Simulation summary

Compound, Space group, System, Functional, Remark, Net spin on all the Ca atoms [electrons], Net spin on all the H atoms [electrons], Net spin on all the O atoms [electrons], Net spin on all the Y atoms [electrons]
cubic Y₂O₃, Ia-3, "hydrogen-calcium pair (Hᵢ–Ca_Y), defect charge -1, S = 1/2, Y position (6 × O, d_avg = 2.28 Å), ~C1 point symmetry", PBEsol on HSE06 geometries, this charge is never the stable one, 0.01, 0.50, 0.47, 0.02